{"compound": "indium zinc oxide (amorphous, 5 In per 1 Zn)", "system": "O atom (bonded to 4 In; 3.42 Å from the defect) at an O vacancy holding two H (charge +2; as one H on metal and a hydroxyl; the missing O was bonded to 2 In and 1 Zn; nearest metals Zn at 1.8 Å, In at 2.2 Å, In at 2.5 Å, In at 3.4 Å and In at 3.4 Å)", "method": "DFT (r2SCAN)", "remark": "such values missed their lab check; a learned potential made the glass; the sign means little, as η is near 1", "quadrupole coupling C_Q of ¹⁷O [MHz]": 1.58, "field-gradient asymmetry η": 0.90}